Computed values

formula & symmetry & case & method & remark & step dipole moment per period (positive if it lowers the work function) [D] \\
\hline
Rh & No. 225 & step running along the [001] direction on the (110) facet, obtained from the unreconstructed stepped (430) surface with single-layer steps and 9.3 Å terraces & r2SCAN+rVV10 on rescaled PBEsol geometries & run without spin, though a magnetic state lies lower; rough, as it depends on the slab's thickness; such dipoles came out smaller than the few measured ones & 0.012 \\
Co & No. 225 & step running along the [011] direction on the (100) facet, obtained from the unreconstructed stepped (11 -1 1) surface with single-layer steps and 13.5 Å terraces & RPBE on rescaled PBEsol geometries & such dipoles came out smaller than the few measured ones & 0.041 \\
Ir & No. 225 & step running along the [1-12] direction on the (110) facet, obtained from the unreconstructed stepped (13 11 -1) surface with single-layer steps and 13.3 Å terraces & RPBE on rescaled PBEsol geometries & rough, as it depends on the slab's thickness; such dipoles came out smaller than the few measured ones & -0.019 \\
Pt & Fm-3m & step along [010] on the (100) surface, unreconstructed, one layer high, from the vicinal (401) surface with terraces 7.8 Å wide & r2SCAN+rVV10 on rescaled PBEsol geometries & such dipoles came out smaller than the few measured ones & 0.195 \\
W & No. 229 & step edge parallel to [0-11] (vicinal tilt toward (100)) between (211) terraces, obtained from the unreconstructed stepped (311) surface with single-layer steps and 7.3 Å terraces & r2SCAN+rVV10 on rescaled PBEsol geometries & such dipoles came out smaller than the few measured ones & 0.241 \\